- tetragonal In$_{3}$P$_{2}$As [I$\bar{4}$m2]: DFT-PBEsol energy relative to the P$\bar{4}$m2 ordering with 44% unlike pairs 0.001 meV atom⁻¹